Simulation summary

Tl2In2Se3 [P2_1/c, no. 14] / HSE06+D3 / computed band gap 1.0 eV
LuCuO3 [P6_122, no. 178] / HSE / bulk modulus in HSE06 170 GPa / shear modulus in HSE06 73 GPa / Young's modulus in HSE06 191 GPa